Computed values

1. hafnium titanium nitride HfTiN (Cmmm, #65), ε_[100] = -1.5%, uniaxial: LDA DOS within ~0.2 eV of EF 0.471 states/eV per atom
2. CoV2 (Fm-3m): r2SCAN DOS within ~0.2 eV of EF 1.523 states/eV per atom, mean magnitude of the group velocity on the Fermi surface 2.457 10⁵ m/s